HeCoF3 (space group I4/mcm) (temperature: 300) was studied in PET-OMat, anharmonic (SCPH), static frequency at 300 K, on a structure that the potential relaxed and DFT didn't, where its static frequency of the lowest optical mode at Γ at 300 K by SCPH in a learned potential equals 48 cm⁻¹.